Compound; Functional; Remark; ΔH of reaction at 298 K [kJ mol⁻¹]
gas-phase abstraction Al(CH3CH(CH3)O)(CH3)2 + O → Al(CH3CH(CH3)O)(CH2)(CH3) + OH; PW6B95-D3(BJ)//ωB97X-D3(BJ); -; -13.4
gas-phase oxidative addition TaHCp2 + CH3OH → TaH2(CH3O)Cp2; PBE0-D3(BJ)//ωB97X-D3(BJ); "the same calculation in ωB97M-V missed its lab check on transition metals' reaction enthalpies; strong spin-orbit coupling is left out; the path may end in a higher isomer of the product"; -130.6